Calculated properties

With r²SCAN molecular dynamics, we obtain for the recoil ejection of Cl from the surface of surface of amorphous InGaZnO4, initially bare, with 6.0 HCl per nm² added (Cl atom 0.59 Å below the topmost atom, with 1 Cl-Zn bond to the surface, 5.093 eV recoil along the outward surface normal, 1.16 nm² cell, 0 K, single trajectory) (remark: a learned potential made the glass) a magnetisation integrated within the Cl's atomic spheres at t = 101.8 fs of 0.36 μ_B.

Calculations on the recoil ejection of Cl from the surface of initially bare α-Al2O3(0001), then modified (O replaced by 2 Cl: 2.9 per nm²) (kick along the outward normal to the Cl atom, which has 2 Cl-Al bonds to the surface and lies 0.24 Å below the highest atom, 1.37 nm² cell at 0 K, one trajectory after a recoil of 7.816 eV) with r²SCAN molecular dynamics (remark: the fragment may still share charge with the slab where its flight was stopped) yield a magnetisation integrated within the Cl's atomic spheres at t = 82.37 fs of 0.17 μ_B.

With r²SCAN molecular dynamics, we obtain for the recoil ejection of Cl from the surface of initially bare Al(100), then modified (added Cl: 0.8 per nm²) (kick along the outward normal to the Cl atom, which has 2 Cl-Al bonds to the surface and is outermost, 1.27 nm² cell at 0 K, one trajectory after a recoil of 3.972 eV) (remark: the fragment may still share charge with the slab where its flight was stopped) a magnetisation integrated within the Cl's atomic spheres at t = 12.98 fs of 0.00 μ_B, a magnetisation integrated within the Cl's atomic spheres at t = 23.96 fs of 0.00 μ_B, a magnetisation integrated within the Cl's atomic spheres at t = 39.03 fs of 0.00 μ_B, a magnetisation integrated within the Cl's atomic spheres at t = 53.56 fs of 0.00 μ_B, a magnetisation integrated within the Cl's atomic spheres at t = 73.72 fs of 0.00 μ_B and a magnetisation integrated within the Cl's atomic spheres at t = 96.52 fs of 0.31 μ_B.

Calculations on the recoil ejection of Cl from the surface of initially bare Ge(100), with buckled dimers (p(2×2)), then modified (added HCl: 6.3 per nm²) (kick along the outward normal to the Cl atom, which has 1 Cl-Ge bond to the surface and is outermost, 1.28 nm² cell at 0 K, one trajectory after a recoil of 4.796 eV) with r²SCAN molecular dynamics yield a magnetisation integrated within the Cl's atomic spheres at t = 10.31 fs of 0.00 μ_B, a magnetisation integrated within the Cl's atomic spheres at t = 22.77 fs of 0.00 μ_B, a magnetisation integrated within the Cl's atomic spheres at t = 38.17 fs of 0.00 μ_B, a magnetisation integrated within the Cl's atomic spheres at t = 55.77 fs of 0.36 μ_B, a magnetisation integrated within the Cl's atomic spheres at t = 77.77 fs of 0.45 μ_B and a magnetisation integrated within the Cl's atomic spheres at t = 106.37 fs of 0.47 μ_B.